Computed values

[PBEsol] TiN: the TiN(001) surface with 1 Cl, 1 O and 1 Ti added, structure a7f7f5: energy relative to the initial configuration = -0.62 eV
[r2SCAN] Si: silicon with 1 B added and 3 Si removed, in charge state −2, structure 22a4dc: energy relative to the initial configuration = 0.05 eV
[PBEsol] Al2O3: α-Al2O3 with 1 C and 2 Ga added, and 1 Al and 1 O removed, in charge state −1, structure b02761: energy relative to the initial configuration = -0.39 eV
[PBEsol] SiC: 4H-SiC with 3 N added and 1 C removed, structure a8bfc8: energy relative to the initial configuration = -1.22 eV
[PBEsol] GaN: GaN with 1 C, 1 Si and 2 H added, and 1 Ga removed, in charge state +2, structure 43aeef: energy relative to the initial configuration = -4.09 eV
[PBEsol] SiO2: α-quartz with 1 N and 3 H added, in charge state +1, structure 706ee5: energy relative to the initial configuration = -5.40 eV
[PBEsol] Ge: the Ge(001) surface with 3 P and 3 H added, structure 0dc71e: energy relative to the initial configuration = 0.76 eV
[PBEsol] In2O3: In2O3 with 1 N and 2 H added, in charge state −1, structure 90e1c2: energy relative to the initial configuration = -3.52 eV